Computed values

Cl1 Na1 O3(001) slab [P21/m], 12.4-Å-thick slab / vdW-DF-C09 / VBM depth below vacuum 6.60 eV